Simulation summary

tin (space group No. 194) by PBEsol → elastic Debye temperature θD 201.3 K [experimental value: Sn (phase not stated): Debye temperature 200 K (metallic tin)]
iron(III) antimonate (space group No. 22) by r²SCAN+rVV10 → largest atomic spin magnetic moment 3.840 μB
ordered Cd0.5Zn0.5S (space group No. 156) by Stillinger-Weber (force field) → mean atomic volume 22.1 Å^3/atom
Nb2TiVO8 (space group No. 35) by r2SCAN → mean atomic volume 11.1 Å^3/atom
rock salt tantalum monocarbide (space group No. 225), uniaxial strain ε = -2% along [111] by rev-vdW-DF2 → near-Fermi-level density of states (DOS, window half-width ≈ 0.2 eV) 0.317 states/eV per atom, average electron speed at the Fermi level 9.401 10⁵ m/s, strain-induced change in total energy 5.939 meV atom⁻¹, stress along the uniaxial loading direction (positive for tension) -8.547 GPa
BaYMn2O5 (space group No. 123), +2.4% uniaxial deformation along [001], cell otherwise fixed by PET-OMat-S (machine-learned potential) (remark: not the ground state) → strain-induced change in total energy 3.716 meV atom⁻¹, stress along the uniaxial loading direction (positive for tension) 3.473 GPa
BiGaSe2Te (space group No. 156) by PBEsol+D3(BJ) (remark: doubtful: it includes the strain energy of another functional's geometry) → ΔEf -0.28 eV per atom
BiSbTe3 (space group Cm), Cm order with 41% unlike pairs by PBE+D3(BJ) → a-axis lattice constant 20.20 angstrom, unit-cell parameter b 4.327 angstrom, c 14.17 angstrom, crystallographic density Dx 7.282 g/cm3, mean NN distance 3.050 angstrom, ∠(a, c) of the conventional cell 128.0 degrees
Cd3F2Br4 (space group No. 139) by rev-vdW-DF2 (remark: doubtful: it includes the strain energy of another functional's geometry) → ΔEf -1.29 eV per atom
ordered Mg0.5Zn0.5Se0.5Te0.5 (space group No. 160) by PBEsol → CBM effective mass 0.13 m_0
RbTiSSe (space group Pmm2), on the lattice of KTiSSe by HSE06 → largest atomic spin magnetic moment 0.787 μB
KNbO3 (space group Amm2), -1% uniaxial strain along [100] by HSE06@PBE → calculated smallest direct gap 5.044 eV